Within PBE0-D3(BJ)/SMD//B3LYP-D4 with no outer waters, the aqueous conversion of [RuO2F(OH)(H2O)] (trigonal bipyramidal, triplet) to [RuOF(OH)3] (trigonal bipyramidal, singlet) (stoichiometry completed with H₂O(l)) (remark: not checked against measurements) is found to have a change in standard Gibbs free energy at 25 °C of -0.8 kJ mol⁻¹.
Cl solute at the (10-11)[1-210] STGB in hcp Ru (solute coverage 1.52 atoms/nm²) was studied in DFT (r2SCAN) (remark: this method missed its lab check), where its minimum segregation energy over all sites, relative to the most stable bulk Ru site (negative if bound) equals -0.69 eV.
a-In-Ga-O (In:Ga = 2:1) containing an Cl_i defect (mean over sites, Fermi level at the conduction band minimum, against ½Cl2) was studied in DFT (r2SCAN) (remark: a learned potential made the glass; not checked against measurements), where its E_form, charge state -1 equals -0.34 eV.
Within DFT (r2SCAN), interstitial H at the Σ5 (310)[001] symmetric tilt grain boundary in fluorite CoSi2 (solute at its minimum-energy site, area per solute 0.89 nm²) is found to have a distance between the hydrogen solute and its closest cobalt neighbor of 1.61 Å, a distance between the hydrogen solute and its closest silicon neighbor of 1.92 Å, a QTAIM charge of the H solute of -0.23 e and an atomic volume of the H solute (Voronoi) of 9.1 Å^3.
the aqueous-phase reaction GeH(GeH3)(SiH3)-GeH3 + OH⁻ (Ge–Ge cleavage, SiGe cluster model) (3 additional explicit water molecules, 1 M etchant, direct pathway without adduct formation) was studied in ωB97M-V/SMD//B3LYP-D4 (remark: this method missed its lab check), where its electronic complexation energy (reactant complex minus separated reactants) equals -24.8 kJ mol⁻¹, its electronic energy of the first transition state relative to the separated reactants (Ge-O forms, Ge-Ge breaks and H transfer) equals 30.2 kJ/mol, its intermediate's electronic energy (after bond scission and attachment of a new group to the center) referenced to the reactants at infinite separation equals 25.5 kJ mol⁻¹, its ΔE(TS2, H transfer) relative to separated reactants equals 67.4 kJ mol⁻¹ and its relative electronic energy of the product complex (separated reactants set to zero) equals -3.3 kJ mol⁻¹.
The reaction O-H* + Si2Cl6 → O-Si(SiCl3)Cl2* + HCl (first ligand exchange; SiCl3 = trichlorosilyl) on hydroxylated monoclinic HfO2(001) surface with a bridging OH density of 7.6 nm⁻² (periodic surface cell, 1.06 nm²) was studied in RPBE//r2SCAN+rVV10 (remark: r2SCAN+rVV10 missed its lab check on barriers; a higher saddle may lie on the way; a lower path may exist), where its E_a (relative to the adsorbed state) equals 1.11 eV, its TS energy vs. separated reactants equals 1.36 eV, its backward barrier from an intermediate equals 0.98 eV and its effective energy barrier including the desorption step (largest climb from any state to any later state) equals 1.90 eV.
Within PBE0-D3(BJ)//ωB97X-D3(BJ), gaseous Fe(O2CH)2⁺ (sextet, cation of: bis(formato)iron) is found to have an electronic energy of the quartet relative to the sextet of 0.40 eV.
the fourth transition state in the aqueous cleavage of the Si-N bond of Si(NHSiH3)2(OH)-NHSiH3 (a cluster model of silicon nitride) by water (helped by NH3) (3 further explicit waters, etchant at 1 mol/L, associative path; at this point: Si-N breaks) was studied in ωB97M-V/SMD//B3LYP-D4, where its bond order (Wiberg) of the Si–N linkage to the departing fragment equals 0.22, its intrinsic atomic orbital partial charge on the central silicon atom equals 1.77 e and its partial charge on the leaving nitrogen from intrinsic atomic orbital analysis equals -0.98 e.
Within RPBE, Fe on Ni's site in NiSi2 (space group Fm-3m) (remark: not checked against measurements) is found to have a relaxation volume ΔV_rel of -5.2 Å^3, a rate of change of formation energy with (001) in-plane biaxial tensile strain of 26 meV/% and a ∂E_form/∂ε for [100] uniaxial loading with free lateral relaxation, tensile strain positive of 8 meV/%.
Within hybrid DFT (HSE06), O-deficient orthorhombic Pca2_1 HfO2 with uncompensated vacancies on 1.56% of the O sites (σ = 0, Hf32O63 simulation cell, monodomain, direction 1 = longest axis, direction 3 = +P defined from the fluorite structure) (remark: not checked against measurements) is found to have a piezoelectric charge coefficient (d33) of -2.0 pm/V, a piezoelectric charge coefficient (d31) of -3.5 pm/V, a piezoelectric charge coefficient (d32) of -1.5 pm/V, a piezoelectric charge coefficient (d15) of -3.1 pm/V, a piezoelectric charge coefficient (d24) of 5.5 pm/V and a d33,f (clamped film, along c) of -3.45 pm/V.
Within PBE0-D3(BJ), gaseous GaH3(OH2) is found to have a r_min(Ga–H), centre to ligand of 1.554 Å, a maximum Ga-H distance between the central atom and its ligands of 1.565 Å, a r(Ga-O) between the central atom and the ligand of 2.212 Å, a q_IAO of the central Ga of 0.38 e and an atoms-in-molecules (AIM) charge of the central Ga atom of 1.22 e.
N(CH3)2_ad → CH3NCH2_ad + H_ad on δ-Ni2Si (100) (Ni-terminated, axes b < a < c) was studied in rev-vdW-DF2 (remark: this method missed its lab check), where its transition-state energy relative to the adsorbed reactant equals 0.81 eV.
The reaction N-H* + Hf(MeCp)2Me2 → N-Hf(MeCp)Me2* + MeCpH (Hf(MeCp)2Me2 = dimethylbis(methylcyclopentadienyl)hafnium) on amorphous Si3N4 surface with 4.3 NH2 nm⁻² and 4.3 NH nm⁻² (in-plane cell area 2.33 nm², pressure of the gas 10 Pa) was studied in transition-state theory on HSE06-D3(BJ)//r2SCAN+rVV10 (remark: r2SCAN+rVV10 missed its lab check on sticking probabilities; its edge-sharing tetrahedra may be unusually reactive; one patch of a glass that a learned potential made; the slab has a lower form; with estimated vibrations), where its base-10 logarithm of the per-site net rate in s⁻¹ at 150 °C, assuming no competing reactions equals -13.6, its base-10 logarithm of the per-site net rate in s⁻¹ at 250 °C, assuming no competing reactions equals -11.7, its base-10 logarithm of the per-site net rate in s⁻¹ at 350 °C, assuming no competing reactions equals -10.3 and its base-10 logarithm of the per-site net rate in s⁻¹ at 450 °C, assuming no competing reactions equals -9.3.
Within PBE0-D3(BJ)//ωB97X-D3(BJ), the gas-phase dissociative electron attachment e⁻ + Rh(OAc) → Rh + OAc⁻ (remark: not checked against measurements; a ground state's spin is unsure; an atom's spin-orbit lowering may be too small) is found to have a thermochemical onset at 0 K of 0.36 eV.
The reaction Ru(tmm)(CO)3 → Ru(CO)3* + tmm* (Ru(tmm)(CO)3 = tricarbonyl(trimethylenemethane)ruthenium) at a full inhibitor layer of butylphosphonic acid (bound by BuPO3H2 → PC4H10O3* + ½ H2; 5.4 per nm²) on Cu(111) (clean surface) (in-plane cell area 1.48 nm², pressure of the gas 10 Pa) was studied in transition-state theory on optB88-vdW//r2SCAN+rVV10 (remark: not checked against measurements; a surface atom is drawn up, over an unknown barrier; from a constrained structure, not a true saddle; its electronic state is in doubt; the final products' energy is unknown; with estimated vibrations), where its base-10 logarithm of the per-site net rate in s⁻¹ at 150 °C, assuming no competing reactions equals -30.6, its base-10 logarithm of the per-site net rate in s⁻¹ at 250 °C, assuming no competing reactions equals -24.9 and its base-10 logarithm of the per-site net rate in s⁻¹ at 350 °C, assuming no competing reactions equals -20.9.
Within G0W0 from r2SCAN + r2SCAN relaxation energies, arsenic in an interstitial position in quartz (silicon dioxide) (space group P3221, #154) (remark: a lower state may be missing; an unsure finite-size correction; the host's gap may be too narrow; not converged with the cell's size; not checked against measurements) is found to have a transition level ε(3+/2+) measured from the VBM of 2.16 eV, a transition level ε(2+/0) measured from the VBM of 4.12 eV and a transition level ε(2-/3-) measured from the VBM of 8.44 eV.
Within ωB97M-V//ωB97X-D3(BJ), the gas-phase dissociative ionization e⁻ + RuCp(CO) → RuCp + CO⁺ + 2 e⁻ (remark: not checked against measurements) is found to have a thermochemical onset at 0 K of 16.36 eV.
Within ωB97M-V//ωB97X-D3(BJ), gaseous CHClI (name: chloroiodomethyl radical) is found to have a ΔE_relax (cation, neutral geometry → cation geometry) of -0.20 eV and an anion relaxation energy (E_relaxed − E_neutral geometry) of -0.97 eV.
barium titanium oxide (space group P4mm, #99) (tetragonal perovskite structure, in tension along [100], other stresses relaxed) was studied in HSE06 on r2SCAN geometries (remark: the same calculation in r2SCAN missed its lab check; in r2SCAN the structure is unstable, or nearly so, even before it's strained; earlier instabilities weren't tested), where its ideal tensile strength estimated at the r2SCAN peak strain equals 20.6 GPa.
A surface O atom (bonded to H and 3 Zn; level with the adsorbate-free surface's top heavy atom) beside the adsorbed product of the step OH* + aniline → NHPh* + H2O on hydroxylated wurtzite ZnO(0001) (5.6 bridging OH/nm²) (0.92 nm⁻² coverage) was studied in PBEsol ΔSCF on r2SCAN+rVV10 geometries (remark: the slab has an unscreened polarization field; the slab's own field lowers the top's lines by roughly 0.2 eV against the substrate's; the product may have lower forms), where its oxygen 1s ionisation energy referred to the adsorbate-free surface's vacuum level after calibration against a single measured line equals 534.36 eV and its XPS chemical shift of O 1s from the substrate component equals 0.83 eV.
interstitial O in amorphous InGaZnO4 of low density (4.75 g/cm³) (charge -2, as an oxide ion, with O bonded to Ga at 1.86 Å, Ga at 1.98 Å, Zn at 2.03 Å) was studied in DFT (r2SCAN) (remark: a learned potential made the glass), where its highest harmonic vibrational frequency of the defect atoms (host fixed) equals 615 cm⁻¹ and its Bader charge q_Bader of that O equals -1.32 e.
Within HSE06-D3(BJ)//r2SCAN+rVV10, the reaction AlCl2* + F* + SiCl4(g) → AlCl3* + SiFCl3(g) at a top Al atom (originally bonded to 5 F) on α-AlF3 (11-20) surface (1.39 nm^2 surface supercell) (remark: not checked against measurements; a state may be metastable) is found to have an energy change on ligand uptake of 0.42 eV.
Within PBEsol at r2SCAN's lattice, a pair made of hydrogen in an interstitial position and a nitrogen interstitial in aluminium nitride (charge state -2, Cs symmetry) is found to have an average distance between the defect H and its 2 neighbouring Al atoms in a supercell of 72 lattice sites sampled at a single k-point of 1.764 Å and a nitrogen–nitrogen bond distance in the defect centre (cell of 72 sites, Brillouin zone sampled at one point) of 1.537 Å.
gaseous V(SH)2 (name: bis(sulfanyl)vanadium) was studied in binary-encounter-Bethe (BEB) theory on Hartree-Fock orbitals with an ωB97M-V threshold (remark: not checked against measurements; its ionization threshold is unsure; Hartree-Fock's electronic state may differ from DFT's), where its Maxwellian electron-impact ionization rate coefficient at T_e = 2 eV equals 6e-16 m³/s, its Maxwellian electron-impact ionization rate coefficient at T_e = 3 eV equals 4.2e-15 m³/s, its Maxwellian electron-impact ionization rate coefficient at T_e = 5 eV equals 2.3e-14 m³/s and its Maxwellian electron-impact ionization rate coefficient at T_e = 10 eV equals 1e-13 m³/s.
the aqueous reaction HF + H4O7Si4 (SMILES O[Si]12O[SiH]3O[SiH](O[SiH](O3)O1)O2) → H3FO6Si4 (SMILES F[Si]12O[SiH]3O[SiH](O[SiH](O3)O1)O2) + H2O (undissociated molecules at 1 mol/L in pure water, no explicit solvent) was studied in ωB97M-V/C-PCM//B3LYP-D4 (remark: checked against only a few measurements), where its ΔG at 25 °C equals -15.6 kJ mol⁻¹.
Within ωB97M-V/SMD//B3LYP-D4, the aqueous Si(OH)3-OB(OH)2 + H2O reaction with H3PO4 assistance (Si-O cleavage, borosilicate glass cluster model) (1 M etchant, 3 more waters treated explicitly, associative channel, distinct from the lowest-lying path found) (remark: this method missed its lab check) is found to have a Gibbs free energy barrier at 25 °C (largest rise from the reactants or any preceding minimum) of 80.8 kJ mol⁻¹.
Shear displacement of 1/2[1-11] across the (110) slip plane in cobalt monoaluminide (space group Pm-3m, #221) (biaxially stretched by 2% in the plane) was studied in RPBE on r2SCAN geometries (remark: not checked against measurements), where its unstable SFE with out-of-plane relaxation only equals 1269 mJ/m² and its GSFE at full slip (normal relaxation only) equals 1235 mJ/m².
TiN(001)/m-HfO2(010)/TiN(001) stack with 7.5 excess O nm⁻² and an interstitial H (2.1 Å from the outermost atomic plane of the electrode at interface 1, 9.4×10¹³ cm⁻²) was studied in LAK (remark: one site in one model), where its Bader electrons gained by the electrode from the defect equals 0.44 and its Bader partial charge of H equals 0.64 e.
Within DFT (r2SCAN), an O atom (bonded to 3 In and 1 Zn at 1.96 to 2.31 Å) in amorphous mixed oxide of indium, gallium and zinc in the atomic proportions 3:1:2 (melt-quench model no. 6, without defects) (remark: such values missed their lab check; a learned potential made the glass) is found to have a ¹⁷O quadrupole coupling constant (C_Q) of 2.45 MHz and an EFG asymmetry parameter η of 0.61.
Si-N bond scission by aqueous H2SO4 in SiF3-NHSiH3 (a model cluster for Si3N4) (microsolvated by 3 additional H2O, c(preassociated etchant) = 1 mol/L, associative path) was studied in PBE0-D3(BJ)/SMD//B3LYP-D4 (remark: this method missed its lab check; the change with temperature is unreliable; rough, as its top isn't a saddle; ωB97M-V's Si-N barriers are far below those from measured etch rates), where its log10 of the Eyring rate constant per bond (s⁻¹) at 80 °C and 1 M preassociated etchant equals 4.8 and its log10 of the Eyring rate constant per bond (s⁻¹) at 160 °C and 1 M preassociated etchant equals 4.5.
the reaction Mo((CH3)3CN)2(N(CH3)2)2* → Mo((CH3)3CN)2(N(CH3)2)* + N(CH3)2* on Mo(110) precovered with 4.6 H per nm² (cell cross-section 1.75 nm^2) was studied in rev-vdW-DF2, where its TS Mo···N distance (bond cleavage) equals 2.79 Å, its ν_imag of the transition state (magnitude, slab frozen) equals 233 cm⁻¹, its q_Bader(ads) at the TS equals -1.63 e and its ΔZPE‡ (forward) equals -0.03 eV.
Within scalar-relativistic ωB97M-V, the isolated neutral Ru–Hg diatomic system (classical trajectories on the repulsive branch of the lowest potential curve found, at the stated c.m. energy) (remark: not checked against measurements) is found to have a σ_MT(E = 100 eV) of 5.49 Å², a σ_MT(E = 300 eV) of 3.54 Å², a σ_MT(E = 1000 eV) of 2.07 Å² and a σ_MT(E = 3000 eV) of 1.17 Å².